At the HISS level, the (100) surface of BaMgO2 (space group P4/nmm) (9.8 Å film) shows a conduction band minimum below the vacuum level of 0.99 eV.
At the LDA level, a 2D form of GaAlSe3 shows a conduction band minimum below the vacuum level of 4.46 eV.